First-principles data

tetragonal BeNNa in P4/nmm, tetragonal, temperature: 300, carriers: electrons, doping: 19 by DFT-r2SCAN => Fröhlich scattering rate for electrons in the pristine material at 300 K 26.4 per ps, ε$_∞$ (AMSET input) 4.1